First-principles data

1. bare Mo(110) surface relative to amorphous SiO2 with 4.1 OH nm⁻², initial uptake of tricarbonyl(trimethylenemethane)ruthenium with no inhibitor, P_prec = 10 Pa: transition-state theory on rev-vdW-DF2//r2SCAN+rVV10 (no better than guessing on published processes) (remark: this method missed its lab check on sticking probabilities; first steps on ideal surfaces, not a film's selectivity; one patch of a glass that a learned potential made; the limits are for a further step that takes 1 s or no time; the reference surface relaxed to a lower form; the slab has a lower form; this approach missed its lab check on selectivity; uptake on Mo(110) may be too high) lower bound on the base-10 logarithm of the uptake rate on Mo(110) relative to SiO2 at 250 °C 7.9, lower bound on the base-10 logarithm of the uptake rate on Mo(110) relative to SiO2 at 350 °C 7.5, upper limit of log10 of the uptake rate on Mo(110) over that on SiO2 at 250 °C 10.3, upper limit of log10 of the uptake rate on Mo(110) over that on SiO2 at 350 °C 11.6